Q: What does HSE give for a defect pair of a Fe-on-Ga substitution and a S-on-N substitution in wurtzite GaN (P63mc) (most favourable atomic arrangement for each defect charge) (remark: not checked against measurements)?
A: The lowest principal value of the elastic dipole (positive if it expands the crystal) (charge +1, Fermi level at the valence band top) is 13.3 eV, the middle principal value of the elastic dipole (positive if it expands the crystal) (charge +1, Fermi level at the valence band top) is 18.1 eV and the highest principal value of the elastic dipole (positive if it expands the crystal) (charge +1, Fermi level at the valence band top) is 18.1 eV.